Relaxed structures from a DFT study of the reaction MoO2Br2* → MoOBr2* + O* on Si-terminated Mo3Si(110) precovered with 5.9 I per nm²

They can include metastable forms and reference structures, such as a clean host or a free molecule. Learned potentials proposed many of the starting structures, and made any amorphous part.

A slab (I8Mo48Si24), relaxed in rev-vdW-DF2 with the first 32 atoms held:
80
Lattice="11.9807 0 0 -3.9936 11.2955 0 0 0 25" pbc="T T F"
Si 5.99 0 6
Si 9.984 1.412 6
Si 1.997 2.824 6
Si 5.99 4.236 6
Si -1.997 5.648 6
Si 1.997 7.06 6
Si 5.99 8.472 6
Si -1.997 9.884 6
Mo 0.499 0.706 6.865
Mo 3.494 0.706 6.865
Mo -0.499 3.53 6.865
Mo 8.486 3.53 6.865
Mo 4.493 6.354 6.865
Mo 7.488 6.354 6.865
Mo 0.499 9.178 6.865
Mo 3.494 9.178 6.865
Mo 7.987 0.706 7.729
Mo 5.99 2.118 7.729
Mo 3.994 3.53 7.729
Mo 1.997 4.942 7.729
Mo 0 6.354 7.729
Mo -1.997 7.766 7.729
Mo 7.987 9.178 7.729
Mo 5.99 10.589 7.729
Mo 1.498 2.118 8.594
Mo 10.483 2.118 8.594
Mo 6.489 4.942 8.594
Mo 9.485 4.942 8.594
Mo 2.496 7.766 8.594
Mo 5.491 7.766 8.594
Mo -1.498 10.589 8.594
Mo 1.498 10.589 8.594
Si 0.013 0.009 9.446
Si 3.998 1.42 9.429
Si 7.996 2.828 9.437
Si 3.99 5.631 9.444
Si 7.982 7.055 9.434
Si -0.008 8.469 9.419
Si -0.021 4.226 9.452
Si 4.011 9.898 9.454
Mo 6.573 0.782 10.321
Mo 5.448 3.458 10.311
Mo 2.53 3.585 10.349
Mo 1.424 6.275 10.295
Mo -1.456 6.442 10.335
Mo -2.559 9.079 10.335
Mo 6.555 9.251 10.307
Mo 9.453 0.638 10.355
Mo 1.994 0.727 11.145
Mo 9.982 3.512 11.138
Mo 8.003 4.966 11.134
Mo 3.964 7.735 11.103
Mo 2.002 9.168 11.104
Mo 0.029 10.609 11.077
Mo -0.013 2.112 11.186
Mo 5.997 6.347 11.151
Mo 4.379 2.025 12.064
Mo 7.631 2.295 12.089
Mo 0.452 4.804 12.089
Mo 3.518 4.983 12.106
Mo -0.361 7.96 12.093
Mo 4.397 10.446 12.129
Mo 7.563 10.671 12.077
Mo 8.383 7.702 12.216
Si -1.908 9.906 12.61
Si 6.093 0.003 12.675
Si 5.907 4.212 12.711
Si -2.031 5.751 12.699
Si 1.986 6.972 12.697
Si 5.941 8.448 12.658
Si 9.944 1.334 12.865
Si 2.031 2.867 12.896
I 4.721 0.803 14.692
I -0.742 4.808 14.703
I 8.467 9.328 14.661
I 7.353 3.476 14.761
I 0.674 8.181 14.782
I 4.605 9.157 14.811
I 10.181 1.306 15.447
I 1.877 2.575 15.493
